When Cl₁₆K₈MgPb₃ [C2/m] is calculated with r2SCAN+rVV10, the ρ_calc is 3.07 g cm⁻³, the formation energy ΔEcp relative to the most competing phases is 19 meV atom⁻¹ and the cohesive energy (E_coh) is 3.43 eV per atom.
We ran r2SCAN+rVV10 on HfOZr₄ [C2/c] and found that its ρ_calc is 7.92 g cm⁻³, its formation energy ΔEcp relative to the most competing phases is 26 meV atom⁻¹, its cohesive energy (E_coh) is 6.60 eV per atom and its density of states at the Fermi energy is 0.49 per eV per atom.
We ran r2SCAN on B₃Ba₃BrO₉Pb₂ [C222₁] and found that its ρ_calc is 5.90 g cm⁻³, its formation energy ΔEcp relative to the most competing phases is -12 meV atom⁻¹ and its cohesive energy (E_coh) is 5.75 eV per atom.
When B₂C₂Ca [I4/mcm] is calculated with r2SCAN+rVV10, the ρ_calc is 2.72 g cm⁻³, the formation energy ΔEcp relative to the most competing phases is -76 meV atom⁻¹ and the cohesive energy (E_coh) is 6.48 eV per atom.
When FO₅RbTiW [Ima2] is calculated with r2SCAN, the ρ_calc is 5.10 g cm⁻³, the formation energy ΔEcp relative to the most competing phases is 31 meV atom⁻¹ and the cohesive energy (E_coh) is 5.98 eV per atom.
When Mn₃O₈Sr₂ [R3̄m] is calculated with r2SCAN, the ρ_calc is 4.75 g cm⁻³, the formation energy ΔEcp relative to the most competing phases is 95 meV atom⁻¹ and the cohesive energy (E_coh) is 5.17 eV per atom.
We ran r2SCAN+rVV10 on AlCu₂La₂ [P4/mbm] and found that its ρ_calc is 6.27 g cm⁻³, its formation energy ΔEcp relative to the most competing phases is 46 meV atom⁻¹, its cohesive energy (E_coh) is 4.34 eV per atom and its density of states at the Fermi energy is 0.67 per eV per atom.
When O₉Sr₂Ta₅ [P4/mmm] is calculated with r2SCAN, the ρ_calc is 9.87 g cm⁻³, the formation energy ΔEcp relative to the most competing phases is 48 meV atom⁻¹, the cohesive energy (E_coh) is 7.12 eV per atom and the density of states at the Fermi energy is 0.13 per eV per atom.
When Cd₈Hg₃NbSe₁₂ [P1] is calculated with r2SCAN+rVV10, the ρ_calc is 6.11 g cm⁻³, the formation energy ΔEcp relative to the most competing phases is 126 meV atom⁻¹, the cohesive energy (E_coh) is 2.70 eV per atom and the density of states at the Fermi energy is 0.09 per eV per atom.
We ran r2SCAN on Mg₂S₃Zn [Cmc2₁] and found that its ρ_calc is 2.70 g cm⁻³, its formation energy ΔEcp relative to the most competing phases is 22 meV atom⁻¹ and its cohesive energy (E_coh) is 3.71 eV per atom.
We ran r2SCAN+rVV10 on rhombohedral BaTiO3 [R3m] and found that its ρ_calc is 6.03 g cm⁻³, its formation energy ΔEcp relative to the most competing phases is -49 meV atom⁻¹ and its cohesive energy (E_coh) is 6.63 eV per atom. Experimentally, BaTiO3 (phase not stated) has a density of 6.02 g/cm³ (with 0.45 wt% Fe2O3).
We ran r2SCAN on BiTa₂₄W₇ [Fmmm] and found that its ρ_calc is 17.13 g cm⁻³, its formation energy ΔEcp relative to the most competing phases is 44 meV atom⁻¹, its cohesive energy (E_coh) is 7.79 eV per atom and its density of states at the Fermi energy is 0.91 per eV per atom.
When antiperovskite CuFe₃N is calculated with r2SCAN, the ρ_calc is 7.48 g cm⁻³, the formation energy ΔEcp relative to the most competing phases is 74 meV atom⁻¹, the cohesive energy (E_coh) is 4.54 eV per atom and the density of states at the Fermi energy is 0.62 per eV per atom.
When AgGe₂O₄₈Si₂₁ [P1] is calculated with r2SCAN, the ρ_calc is 2.89 g cm⁻³, the formation energy ΔEcp relative to the most competing phases is 73 meV atom⁻¹ and the cohesive energy (E_coh) is 6.13 eV per atom.
We ran r2SCAN on BCo₆Ge₂ [Amm2] and found that its ρ_calc is 8.80 g cm⁻³, its formation energy ΔEcp relative to the most competing phases is 84 meV atom⁻¹, its cohesive energy (E_coh) is 4.73 eV per atom and its density of states at the Fermi energy is 0.58 per eV per atom.
We ran r2SCAN on O₆Rb₂TeTi [R3] and found that its ρ_calc is 4.62 g cm⁻³, its formation energy ΔEcp relative to the most competing phases is 9 meV atom⁻¹ and its cohesive energy (E_coh) is 4.62 eV per atom.
When V3Mn3Si2 [R3m] is calculated with r2SCAN, the ρ_calc is 6.58 g cm⁻³, the formation energy ΔEcp relative to the most competing phases is 45 meV atom⁻¹, the cohesive energy (E_coh) is 4.52 eV per atom and the density of states at the Fermi energy is 0.41 per eV per atom.
We ran r2SCAN on La6MgCo2 [Immm] and found that its ρ_calc is 6.11 g cm⁻³, its formation energy ΔEcp relative to the most competing phases is 31 meV atom⁻¹, its cohesive energy (E_coh) is 3.90 eV per atom and its density of states at the Fermi energy is 1.14 per eV per atom.
When Ba₃O₁₃V₄ [C2/c] is calculated with r2SCAN+U, the ρ_calc is 4.05 g cm⁻³ and the formation energy ΔEcp relative to the most competing phases is 2 meV atom⁻¹.
We ran r2SCAN on AlB₄CrMn₂ [Pmmm] and found that its ρ_calc is 5.36 g cm⁻³, its formation energy ΔEcp relative to the most competing phases is -11 meV atom⁻¹, its cohesive energy (E_coh) is 5.18 eV per atom and its density of states at the Fermi energy is 0.32 per eV per atom.
When La₃Ni₃Zn [Cmcm] is calculated with r2SCAN, the ρ_calc is 7.43 g cm⁻³, the formation energy ΔEcp relative to the most competing phases is 0 meV atom⁻¹, the cohesive energy (E_coh) is 4.19 eV per atom and the density of states at the Fermi energy is 0.74 per eV per atom.
We ran r2SCAN+rVV10 on 1:2 ordered perovskite Ba₃CaNb₂O₉ and found that its ρ_calc is 5.93 g cm⁻³, its formation energy ΔEcp relative to the most competing phases is -60 meV atom⁻¹ and its cohesive energy (E_coh) is 6.52 eV per atom.
When AgAlSnTe₄ [I4̄] is calculated with r2SCAN+rVV10, the ρ_calc is 5.47 g cm⁻³, the formation energy ΔEcp relative to the most competing phases is 9 meV atom⁻¹ and the cohesive energy (E_coh) is 3.19 eV per atom.
When Ca₃RhSb₂ [Pnma] is calculated with r2SCAN+rVV10, the ρ_calc is 4.76 g cm⁻³, the formation energy ΔEcp relative to the most competing phases is 53 meV atom⁻¹, the cohesive energy (E_coh) is 4.01 eV per atom and the density of states at the Fermi energy is 0.32 per eV per atom.